compound	case	theory	remark	ΔE_removal at the most favorable site found, with any ligands drawn from the surface [eV]
aminated monoclinic HfO2(001) slab (bridging NH2: 3.8 nm⁻², bridging OH: 3.8 nm⁻²) with 1.9 HCl nm⁻² adsorbed	removal of one surface atom as H2O(g), 1.05 nm² cell	HSE06//r2SCAN+rVV10	not checked against measurements; a rebuilt layer, which a real surface needn't reach; an upper bound; the starting surface has a lower form	1.90
initially bare Ag(100), after adsorbing 12.0 Cl per nm²	removal of one surface atom as AgCl(g), 1.33 nm² cell	RPBE//r2SCAN+rVV10	not checked against measurements; a rebuilt layer, which a real surface needn't reach; an upper bound	0.88
I-covered Cu(111) at a coverage of 6.1 I atoms/nm², starting from the clean surface	removal of one surface atom as Cu(g), 0.66 nm² cell	RPBE//r2SCAN+rVV10	not checked against measurements; an upper bound	3.38
fluorinated wurtzite ZnO(0001) surface with 5.6 bridging F atoms per nm², following uptake of 0.9 HF molecules per nm²	removal of one surface atom as ZnF2(g), 1.08 nm² cell	RPBE//r2SCAN+rVV10	not checked against measurements; a rebuilt layer, which a real surface needn't reach; an upper bound; the polar slab has an unscreened field	2.77
TiN (100) surface, no adsorbates	removal of one surface atom as Ti(g), 0.71 nm² cell	RPBE//r2SCAN+rVV10	not checked against measurements; an upper bound	8.07
4H-SiC(0001), with one H on each top Si atom, after adsorbing 4.1 HF per nm²	removal of one surface atom as SiF4(g), 0.98 nm² cell	r2SCAN+rVV10	not checked against measurements; a rebuilt layer, which a real surface needn't reach; an upper bound; on the hexagonally stacked one of this polytype's two terraces	2.92
N-covered Ru(0001) at a coverage of 5.3 N atoms/nm², starting from the clean surface	removal of one surface atom as Ru(g), 0.76 nm² cell	rev-vdW-DF2//r2SCAN+rVV10	not checked against measurements; an upper bound	8.94
rearranged form of amorphous Si3N4 with F and NH, after replacing 0.9 N per nm² by 3 F each	removal of one surface atom as SiF4(g), 1.16 nm² cell	r2SCAN+rVV10	not checked against measurements; an upper bound; one patch of a glass that a learned potential made	5.79
F-covered Mo(100) at a coverage of 2.5 F atoms/nm², starting from the clean surface	removal of one surface atom as Mo(g), 0.79 nm² cell	r2SCAN+rVV10	not checked against measurements; a rebuilt layer, which a real surface needn't reach; an upper bound; r2SCAN+rVV10's magnetism here may be an artefact	6.33
NiAl(110) slab, initially bare, with O surface coverage of 8.7 atoms per square nanometre	removal of one surface atom as AlO(g), 0.92 nm² cell	r2SCAN+rVV10	not checked against measurements; a rebuilt layer, which a real surface needn't reach; an upper bound; r2SCAN+rVV10's magnetism here may be an artefact	7.37
initially clean Si(100)-p(2×2) with buckled dimers after adsorption of 10.2 Br atoms per nm²	removal of one surface atom as SiBr3(g), 1.18 nm² cell	rev-vdW-DF2//r2SCAN+rVV10	not checked against measurements; a rebuilt layer, which a real surface needn't reach; an upper bound	2.37
restructured a-Al2O3 with F after adsorption of 7.2 HF molecules per nm²	removal of one surface atom as H2O(g), 1.11 nm² cell	r2SCAN+rVV10	not checked against measurements; a rebuilt layer, which a real surface needn't reach; an upper bound; one patch of a glass that a learned potential made	1.19
initially bare Al(110), after adsorbing 13.3 H per nm²	removal of one surface atom as AlH3(g), 0.90 nm² cell	RPBE//r2SCAN+rVV10	not checked against measurements; a rebuilt layer, which a real surface needn't reach; an upper bound	1.06
initially bare NiSi(010), in the setting Pnma, whose b is the shortest axis, after adsorbing 10.6 F per nm²	removal of one surface atom as SiF4(g), 1.13 nm² cell	rev-vdW-DF2//r2SCAN+rVV10	not checked against measurements; a rebuilt layer, which a real surface needn't reach; an upper bound; the starting surface has a lower form	0.76
rearranged OH-terminated amorphous InGaZnO4 with 6.9 OH/nm² replaced by F	removal of one surface atom as ZnF2(g), 1.16 nm² cell	r2SCAN+rVV10	not checked against measurements; an upper bound; one patch of a glass that a learned potential made	4.22
initially bare InP(110), after adsorbing 4.1 H per nm²	removal of one surface atom as InH(g), 1.47 nm² cell	rev-vdW-DF2//r2SCAN+rVV10	not checked against measurements; an upper bound	3.43
initially bare rutile TiO2(110), after adsorbing 7.8 HF per nm²	removal of one surface atom as H2O(g), 1.15 nm² cell	RPBE//r2SCAN+rVV10	not checked against measurements; a rebuilt layer, which a real surface needn't reach; an upper bound; sensitive to the slab's thickness	0.26
AlN(10-10), with one F on each top Al and one H on each top N, after adsorbing 1.1 HF per nm²	removal of one surface atom as NH3(g), 0.93 nm² cell	rev-vdW-DF2//r2SCAN+rVV10	not checked against measurements; an upper bound	2.29
F-substituted hydroxylated β-Ga2O3(010) (5.8 OH/nm² replaced, out of 5.8 terminal and 5.8 bridging OH/nm²)	removal of one surface atom as GaF3(g), 1.37 nm² cell	r2SCAN+rVV10	not checked against measurements; an upper bound	5.32
initially bare GaAs(110), after adsorbing 3.0 Cl per nm²	removal of one surface atom as GaCl3(g), 1.35 nm² cell	r2SCAN+rVV10	not checked against measurements; a rebuilt layer, which a real surface needn't reach; an upper bound	4.24
Si0.5Ge0.5(100)-(2×1) with one H per dimer atom, after I substitution of 0.8 H per nm²	removal of one surface atom as GeI(g), 1.23 nm² cell	r2SCAN+rVV10	not checked against measurements; an upper bound; one random arrangement of the alloy	5.36
I-covered Pt(111) at a coverage of 11.2 I atoms/nm², starting from the clean surface	removal of one surface atom as PtI2(g), 0.80 nm² cell	rev-vdW-DF2//r2SCAN+rVV10	not checked against measurements; a rebuilt layer, which a real surface needn't reach; an upper bound	3.70
a-SiO2 with free OH groups (restructured, HCl uptake of 5.5 molecules nm⁻²)	removal of one surface atom as SiCl4(g), 1.45 nm² cell	r2SCAN+rVV10	not checked against measurements; a rebuilt layer, which a real surface needn't reach; an upper bound; one patch of a glass that a learned potential made	1.75
RuO2(110), starting from the clean surface, with 3.4 O per nm² each exchanged for 2 Cl	removal of one surface atom as RuCl(g), 1.18 nm² cell	r2SCAN+rVV10	not checked against measurements; an upper bound; its electronic state is in doubt	7.74
initially clean Ge(100)-p(2×2) with buckled dimers after adsorption of 1.6 Br atoms per nm²	removal of one surface atom as GeBr2(g), 1.28 nm² cell	HSE06//r2SCAN+rVV10	not checked against measurements; an upper bound	3.58
HCl-covered rutile SnO2(110) (7.0 HCl/nm², initially bare)	removal of one surface atom as H2O(g), 1.29 nm² cell	RPBE//r2SCAN+rVV10	not checked against measurements; a rebuilt layer, which a real surface needn't reach; an upper bound; sensitive to the slab's thickness	0.48
GaN(0001) with 1.0 × 10¹⁴ HF/cm² adsorbed on an initial termination of 75% Ga–OH and 25% Ga–H2O	removal of one surface atom as NH3(g), 1.05 nm² cell	r2SCAN+rVV10	not checked against measurements; an upper bound; the polar slab has an unscreened field; the starting surface has a lower form	1.54
initially clean bixbyite In2O3(111) with 1.7 O atoms per nm² each replaced by 2 Br	removal of one surface atom as InBr3(g), 1.78 nm² cell	rev-vdW-DF2//r2SCAN+rVV10	not checked against measurements; an upper bound	4.69